DFT results

transition-state theory on r2SCAN+rVV10 run on lone Ru ad-atom on Cu(100) (remark: this method missed its lab check on barriers; the prefactor is assumed, and may be tenfold off) finished: rate constant k_ex(25 °C) per path for exchange with a surface atom = 0.30 s⁻¹, rate constant k_ex(100 °C) per path for exchange with a surface atom = 130 s⁻¹, rate constant k_ex(250 °C) per path for exchange with a surface atom = 130000 s⁻¹, rate constant k_ex(400 °C) per path for exchange with a surface atom = 6e+06 s⁻¹